With HSE06, we obtain for Au_Mg in MgO (lowest-energy structure taken separately for each charge) (remark: the supercell may bias an open shell's anisotropy; not checked against measurements) an ε(0/-1) − E_VBM at ΔV/V = -1.5% (hydrostatic) of 3.475 eV, an ε(0/-1) − E_VBM at ΔV/V = +1.5% (hydrostatic) of 3.335 eV, a (0/-1) transition level above the valence band maximum under -2% biaxial (001) in-plane strain, for the lowest-energy orientation of 3.679 eV, a (0/-1) transition level above the valence band maximum under +2% biaxial (001) in-plane strain, for the lowest-energy orientation of 3.331 eV, a (0/-1) charge transition level above the VBM at -1% strain under uniaxial stress along [110], most favorable defect orientation of 3.452 eV and a (0/-1) charge transition level above the VBM at +1% strain under uniaxial stress along [110], most favorable defect orientation of 3.354 eV.
With rev-vdW-DF2, we obtain for Ir deposition via IrF6(g) + 3/4 Si2H6(g) → Ir(s) + 3/2 SiF4(g) + 9/4 H2(g) (remark: this method missed its lab check, putting depositions too far uphill) a ΔE_elec of reaction of -13.80 eV, a reaction Gibbs energy at 200 °C with all gaseous species at partial pressures of 1 bar of -14.84 eV, a reaction Gibbs energy at 300 °C with all gaseous species at partial pressures of 1 bar of -15.04 eV and a reaction Gibbs energy at 400 °C with all gaseous species at partial pressures of 1 bar of -15.24 eV.
With rev-vdW-DF2, we obtain for C at the coincidence interface between Rh(111) and bilayer graphene (1 solute per 0.81 nm², 13:16 surface-cell coincidence, twist 13.9°, graphene strain -1.6% and -1.6%) (remark: not checked against measurements; an idealized interface, with no sites tried inside the graphene) a min E_seg vs. interstitial solute in bulk Rh (E_seg < 0: segregation favored) of -0.41 eV.
Calculations on gaseous ZnCl(NH2)⁺ (doublet, cation of: amidochlorozinc) with ωB97X-D3(BJ) yield a Hirshfeld charge of the zinc atom of 0.74 e, a Hirshfeld charge of the chlorine atom of -0.15 e, a Hirshfeld partial charge on the amido ligand of 0.42 e, a net Hirshfeld spin population at the Zn site of 0.04, a net Hirshfeld spin population at the Cl site of 0.01 and a Hirshfeld-integrated spin density on the amide (NH2) ligand of 0.95.
With LAK + Boltzmann transport with a constant mean free path, we obtain for TiOsGe (Ima2) (r2SCAN structure, axes c < a < b) (remark: the same calculation in r2SCAN missed its lab check; the mean Hall coefficient's sign depends on the scattering that is assumed; so anisotropic that a polycrystal's value can lie far from the mean) a weak-field ordinary Hall coefficient at 295 K with the magnetic field along the a axis of -2.32 ×10⁻¹⁰ m³/C, an initial slope dρ_H/dB of the ordinary Hall resistivity for B ∥ b at 295 K (negative if electron-like) of 11.6 ×10⁻¹⁰ m³/C, an ordinary Hall coefficient R_0 in the low-field limit (T = 295 K, H ∥ c, negative for electrons) of -7.93 ×10⁻¹⁰ m³/C and a directional mean of the ordinary Hall coefficient for ω_cτ ≪ 1 at 295 K (R_H < 0 for electrons) of 0.438 ×10⁻¹⁰ m³/C.
With transition-state theory on r2SCAN+rVV10 (no better than guessing on published processes), we obtain for the initial uptake of HfCl4 after the inhibitor (dimethylamino)trimethylsilane (100 Pa; a layer with a one-molecule gap in each cell wherever it stays) on Co(0001), with a full layer of H in fcc hollows versus amorphous SiO2 with 4.1 OH per nm² (precursor gas at 10 Pa) (remark: this method missed its lab check on sticking probabilities; first steps on ideal surfaces, not a film's selectivity; one patch of a glass that a learned potential made; the limits are for a further step that takes 1 s or no time; the slab has a lower form; this approach missed its lab check on selectivity; uptake on H-covered Co may be too high; uptake on SiO2 may be too high) a lower limit of log10 of the uptake rate on H-covered Co over that on SiO2 (150 °C) of -17.8, a lower limit of log10 of the uptake rate on H-covered Co over that on SiO2 (250 °C) of -16.9, a upper limit of log10 of the uptake rate on H-covered Co over that on SiO2 (150 °C) of -6.7 and a upper limit of log10 of the uptake rate on H-covered Co over that on SiO2 (250 °C) of -5.6.
Calculations on the reaction F(g) → F(surface) on MoS2 monolayer with an F adatom density of 11.5 nm⁻² (surface unit cell of 1.40 nm²) with HSE06//r2SCAN+rVV10 (remark: not checked against measurements; a rebuilt layer, which a real surface needn't reach; its electronic state is in doubt) yield an avg. reaction energy, zero to current coverage of -2.46 eV.
Calculations on the gas-phase reaction Al(CH3O)(CH3)2 → AlH(CH3)2 + HCHO with ωB97M(2)//PBE0-D3(BJ) (remark: the same calculation in ωB97M-V missed its lab check on main-group barriers; the saddle lies below the separated products) yield an enthalpy of activation at 298 K for a single step of 189.5 kJ mol⁻¹.
Calculations on HfCl4 adsorbed on a full inhibitor layer of hexafluoroacetylacetone (enol) (bound by Hhfac → C5HO2F6* + ½ H2; 2.0 per nm²), less one molecule per cell, on bare tungsten(110) (1.48 nm² surface unit cell, gas-phase pressure of 10 Pa) with transition-state theory on optB88-vdW//r2SCAN+rVV10 (remark: not checked against measurements; with estimated vibrations) yield a log10 of the fractional coverage of physisorbed or chemisorbed intact molecules in equilibrium with the gas at 250 °C, not counting reactions of 0.0.
Calculations on an extra Sb atom in organosilicate glass (SiCOH) with CH2 as a quarter of its bridges (charge +1, Fermi level at mid-gap, mean over cells' lowest sites) with PBEsol on r2SCAN geometries (remark: not checked against measurements; the glass is a bond-switching model) yield an incorporation energy with respect to bulk Sb of 3.01 eV and a dissolution energy with respect to a free Sb atom of -0.09 eV.
With r2SCAN, we obtain for Ag at a Σ17(530)[001] STGB of bcc Mo (Γ = 1/0.87 atoms/nm²) (remark: not checked against measurements) a free surface segregation energy E_seg (bulk Mo substitutional reference, most stable site on either fracture surface, exothermic negative) of -2.61 eV.
Calculations on SiBr2⁻ formation by gas-phase elimination of atomic H from SiHBr2⁻ with ωB97M-V//ωB97X-D3(BJ) (remark: not checked against measurements) yield a fragmentation energy at 0 K of 3.18 eV.